Computed values

We ran one-shot HSE06 on r2SCAN+rVV10 orbitals and geometries on an unsupported 7-cation-layer (101) slab cleaved from ferroelectric o-ZrO2 (Pca21) (without surface passivation, polar axis along [001]) (remark: not checked against measurements; it may have no barrier to the lower form; only metastable; the k-mesh can miss a band edge) and found that its electron affinity (from the bulk band edge, polarization's positive face) is 1.21 eV and its electron affinity (from the bulk band edge, polarization's negative face) is 2.64 eV.
We ran one-shot HSE06 on r2SCAN+rVV10 orbitals and geometries on a freestanding nanosheet of polar Pmn2_1-phase HfO2 with (100) faces and 3 cation layers (hkl relative to a 3.4 Å × 5.1 Å × 3.8 Å cell, unpassivated) (remark: not checked against measurements; it may have no barrier to the lower form; only metastable; the k-mesh can miss a band edge) and found that its electron affinity (from the bulk band edge, mean of both faces) is 1.24 eV.
We ran r2SCAN+rVV10 on an antipolar Pbca Hf0.5Zr0.5O2 (100) slab in vacuum (8 cation layers) (orientation given in the axes of a 10.0 × 5.2 × 5.1 Å cell, Hf planes alternating with Zr planes, both faces clean) (remark: not checked against measurements; the k-mesh can miss a band edge) and found that its electron affinity (from the bulk band edge, mean of both faces) is 3.34 eV.